| compound | symmetry | method | result | experiment |
|---|---|---|---|---|
| KO5PTc | Fdd2, No. 43 | r2SCAN | density 3.38 g/cc; energy above the convex hull of competing phases 57 meV per atom; crystal binding energy relative to isolated atoms 5.23 eV/atom | - |
| wurtzite TeZn | - | r²SCAN+rVV10 | density 5.70 g/cc; energy above the convex hull of competing phases 6 meV per atom; crystal binding energy relative to isolated atoms 2.62 eV/atom | TeZn (F-43m): cohesive energy 2.4 eV per atom; TeZn (cubic, F-43m): density 5.636 g/cm³ (single crystal, 298 K) |
| Ta3I7 | Cmce | rev-vdW-DF2 | density 6.89 g/cc; energy above the convex hull of competing phases -47 meV per atom | density 6.85 g/cm³ |
| Co4Ga2VZr | P4/mmm, No. 123 | r2SCAN | density 8.35 g/cc; energy above the convex hull of competing phases 6 meV per atom; crystal binding energy relative to isolated atoms 4.74 eV/atom; density of states at the Fermi level 0.23 per eV per atom | - |
| Li3FeIn2O6 | C2/m | r²SCAN+U | density 5.38 g/cc; energy above the convex hull of competing phases 38 meV per atom | - |
| F4Re | Fdd2, No. 43 | r2SCAN | density 6.45 g/cc; crystal binding energy relative to isolated atoms 4.42 eV/atom | F4Re (tetragonal): density 7.49 g/cm³ (298 K) |
| Cu3Te2Tl | C2/m, No. 12 | r2SCAN | density 7.82 g/cc; energy above the convex hull of competing phases 28 meV per atom; crystal binding energy relative to isolated atoms 3.19 eV/atom | - |
| Co3O6Te | R3, No. 146 | r²SCAN+U+rVV10 | density 6.21 g/cc | - |
| Pt3Ga | P4/mbm | PBE | density 17.71 g/cc; energy above the convex hull of competing phases -39 meV per atom; crystal binding energy relative to isolated atoms 5.25 eV/atom; density of states at the Fermi level 0.58 per eV per atom | - |
| Cr2MnNiO6 | R3, No. 146 | PBE | density 5.38 g/cc; energy above the convex hull of competing phases 17 meV per atom; crystal binding energy relative to isolated atoms 5.21 eV/atom | - |
| BaSrPI | P21/m | r2SCAN | density 4.21 g/cc; energy above the convex hull of competing phases 5 meV per atom; crystal binding energy relative to isolated atoms 3.81 eV/atom | - |
| MoOsSi | Pnma, No. 62 | r2SCAN | density 12.21 g/cc; energy above the convex hull of competing phases 32 meV per atom; crystal binding energy relative to isolated atoms 6.42 eV/atom; density of states at the Fermi level 0.54 per eV per atom | - |
| TiZn | P4/mmm, No. 123 | r²SCAN+rVV10 | density 6.19 g/cc; crystal binding energy relative to isolated atoms 3.56 eV/atom; density of states at the Fermi level 0.475 per eV per atom | - |
| BaCu2O3 | Pmma, No. 51 | r²SCAN+rVV10 | density 5.89 g/cc; energy above the convex hull of competing phases 25 meV per atom; crystal binding energy relative to isolated atoms 4.69 eV/atom | - |
| AsSU | P4/nmm, No. 129 | r²SCAN+rVV10 | density 9.05 g/cc; energy above the convex hull of competing phases -132 meV per atom; crystal binding energy relative to isolated atoms 5.52 eV/atom; density of states at the Fermi level 0.52 per eV per atom | density 9.326 g/cm³ (PbFCl type, X-ray diffraction) |
| Cl4FeMn | R-3m, No. 166 | r²SCAN+U+rVV10 | density 3.15 g/cc; energy above the convex hull of competing phases 2 meV per atom | - |
| AlBa2CdSi2 | P-6m2, No. 187 | r2SCAN | density 4.48 g/cc; energy above the convex hull of competing phases 39 meV per atom; crystal binding energy relative to isolated atoms 3.43 eV/atom; density of states at the Fermi level 0.47 per eV per atom | - |
| BaO2Sr | P6_3/mmc, No. 194 | r2SCAN | density 5.68 g/cc; energy above the convex hull of competing phases 16 meV per atom; crystal binding energy relative to isolated atoms 5.22 eV/atom | - |
| GdMgTl2 | Fm-3m, No. 225 | LDA | density 10.21 g/cc; density of states at the Fermi level 0.61 per eV per atom | - |
| Cr2Fe4O9 | Cc, No. 9 | r²SCAN+U | density 5.22 g/cc; energy above the convex hull of competing phases 7 meV per atom | - |
| Lu8Te | P-62m, No. 189 | r2SCAN | density 9.92 g/cc; energy above the convex hull of competing phases -7 meV per atom; crystal binding energy relative to isolated atoms 4.41 eV/atom; density of states at the Fermi level 0.84 per eV per atom | - |
| BaO6Pa2 | Immm, No. 71 | r2SCAN | density 8.95 g/cc; crystal binding energy relative to isolated atoms 7.22 eV/atom | - |
| CaIn2S4 | Imma, No. 74 | r2SCAN | density 3.90 g/cc; energy above the convex hull of competing phases 45 meV per atom; crystal binding energy relative to isolated atoms 3.88 eV/atom | CaIn2S4 (spinel, Fd-3m): density 4.198 g/cm³ (X-ray density) |
| HgK2O2 | I4/mmm, No. 139 | r2SCAN | density 4.86 g/cc; energy above the convex hull of competing phases -239 meV per atom; crystal binding energy relative to isolated atoms 2.77 eV/atom | - |
| BaLa2MnSe5 | I4/mcm | r²SCAN+rVV10 | density 5.83 g/cc; energy above the convex hull of competing phases -5 meV per atom; crystal binding energy relative to isolated atoms 5.14 eV/atom | - |
| IrLiS2 | P-3m1, No. 164 | r2SCAN | density 6.87 g/cc; energy above the convex hull of competing phases -7 meV per atom | - |
| Al8Sc3Si | P4/mmm, No. 123 | PBE | density 3.08 g/cc; energy above the convex hull of competing phases 28 meV per atom; crystal binding energy relative to isolated atoms 4.12 eV/atom; density of states at the Fermi level 0.39 per eV per atom | - |
| Ag3NaO2 | Ibam, No. 72 | PBE | density 6.32 g/cc; energy above the convex hull of competing phases -24 meV per atom; crystal binding energy relative to isolated atoms 2.96 eV/atom | - |
| AlLa2Zn3 | P6/mmm, No. 191 | r2SCAN | density 5.89 g/cc; energy above the convex hull of competing phases 35 meV per atom; crystal binding energy relative to isolated atoms 3.05 eV/atom; density of states at the Fermi level 0.75 per eV per atom | - |
| LaNi2Zn2 | I4/mmm, No. 139 | LDA | density 7.96 g/cc; density of states at the Fermi level 0.78 per eV per atom | - |
| Ag2Cl6Pt | P-31m, No. 162 | r2SCAN | density 5.16 g/cc; crystal binding energy relative to isolated atoms 2.77 eV/atom | - |
| NiFeO2(OH)2 | Fdd2 | r2SCAN | density 4.83 g/cc; crystal binding energy relative to isolated atoms 4.40 eV/atom; density of states at the Fermi level 0.048 per eV per atom | - |